GaPdNiSrSi (space group P4/nmm), superlattice with a 1 + 1 repeat | DFT (r2SCAN) | density of states within about 0.4 eV of the Fermi level: 0.541 states/eV per atom
ordered HfFeIrAl0.5Ga0.5 (space group P-4m2), superlattice with a 1 + 1 repeat | PET-OMat-S (machine-learned potential) | formation energy: -0.7 eV/atom
nickel(IV) oxide, ultrathin sheet, 180°-twisted bilayer, O-on-Ni stacking | TASK | electron affinity: 6.9 eV
TiHfN (space group P2/m) | DFT (r2SCAN) | density: 9.548 g/cm³ | mean distance to the nearest neighbour: 2.137 Å | lattice constant a: 5.012 Å | lattice constant b: 3.134 Å | lattice constant c: 5.330 Å | β of the conventional cell: 93.22 °
Mo2Ta2Nb3 (space group R-3m) | DFT (LDA) | density of states within about 0.4 eV of the Fermi level: 0.982 states/eV per atom
WIr2 (space group C2/m) | hybrid DFT (HSE06) | calculated band gap: 0.0 eV
FePrGe2 (space group Cmcm) | DFT (r2SCAN) | net magnetic moment: 1.3 μB/atom
rock-salt zirconium(IV) carbide (space group Fm-3m) | rev-vdW-DF2 | bulk modulus: 235 GPa; vs lab value: bulk modulus 227.9 GPa (NaCl type)